With AM05, we obtain for CaMg2P2O8 (10-11) in P-3 (11.5 Å thin film) (remark: doubtful: it includes the strain energy of another functional's geometry) a surface energy of 0.57 J/m2.

With BLYP, we obtain for indium(III) telluride (10-11) in R-3c (9.2 Å thin film) (remark: doubtful: it includes the strain energy of another functional's geometry) a surface energy of -0.24 J/m2.

Calculations on Mn3Fe4 (100) in C2/m (8.0 Å thin film) with r2SCAN (remark: doubtful) yield a surface energy of 1.95 J/m2.

Calculations on the (101) surface of Ba3Cu2O6 in I4/mmm (11.5 Å film) with optPBE-vdW (remark: doubtful: it includes the strain energy of another functional's geometry) yield a surface energy of 0.74 J/m2.

Calculations on the (11-20) surface of Ti3AsSe3 in P63/m (9.8 Å film) with PBEsol yield a surface energy of 1.12 J/m2.

With HSE06, we obtain for the (001) surface of HfTaSi in I4/mmm (21.7 Å film) (remark: doubtful: it includes the strain energy of another functional's geometry) a surface energy of 2.14 J/m2.

Calculations on Cs2SnZn2Te4 (010) in C2/m (6.7 Å thin film) with HSE06 yield a surface energy of 0.26 J/m2.

With r2SCAN, we obtain for Nb2RhCo (110) in P4/mmm (7.9 Å thin film) a surface energy of 2.51 J/m2.

With r2SCAN, we obtain for SmTiGe (100) in I4/mmm (4.0 Å thin film) (remark: doubtful: the cell isn't fully relaxed) a surface energy of 1.19 J/m2.

Calculations on Ti3MoIr2 (100) in Cmmm (8.7 Å thin film) with PBEsol yield a surface energy of 2.68 J/m2.

Calculations on Mg6In2N (111) in Fm-3m (10.2 Å thin film) with PBEsol yield a surface energy of 0.68 J/m2.

With HSE06, we obtain for the (010) surface of K2AgAuS2 in C2/m (6.3 Å film) a surface energy of 0.16 J/m2.

With MACE-MPA-0 (machine-learned potential), we obtain for the (100) surface of MgYSn2 in I4/mmm (9.0 Å film) a surface energy of 0.62 J/m2.

With PBEsol, we obtain for the (010) surface of MgNi5P2 in Immm (6.4 Å film) a surface energy of 1.95 J/m2.

With PBEsol, we obtain for PdAgF4 (001) in P21/c (5.6 Å thin film) a surface energy of 0.35 J/m2.

Calculations on YCo2Ge2 (100) in P4/nmm (8.0 Å thin film) with HSEsol (remark: doubtful: it includes the strain energy of another functional's geometry) yield a surface energy of 1.82 J/m2.

With HSE06, we obtain for ScRuPtSn (100) in I-4m2 (10.7 Å thin film) (remark: doubtful: it includes the strain energy of another functional's geometry) a surface energy of 1.78 J/m2.

With HSE06, we obtain for SrZn3 (11-20) in R-3m (6.5 Å thin film) (remark: doubtful: it includes the strain energy of another functional's geometry) a surface energy of 0.78 J/m2.

With PBEsol, we obtain for the (110) surface of Mo3Cr in P4/mmm (8.7 Å film) a surface energy of 3.10 J/m2.

Calculations on the (110) surface of Nb3Au in P4/mmm (7.1 Å film) with r2SCAN+SOC (remark: doubtful: it includes the strain energy of another functional's geometry) yield a surface energy of 2.06 J/m2.

Calculations on BeZn2S3 (010) in Imm2 (5.5 Å thin film) with HSE06 yield a surface energy of 0.57 J/m2.

Calculations on the (100) surface of BaPd2Sn2 in P4/nmm (9.5 Å film) with r2SCAN+D3(BJ)-ATM yield a surface energy of 0.92 J/m2.

Calculations on Ag4Al3 (11-20) in R3m (4.4 Å thin film) with SCAN+rVV10 (remark: doubtful: it includes the strain energy of another functional's geometry) yield a surface energy of 1.28 J/m2.

Calculations on Zr2Pt2Ga (100) in C2/c (8.8 Å thin film) with r2SCAN yield a surface energy of 1.93 J/m2.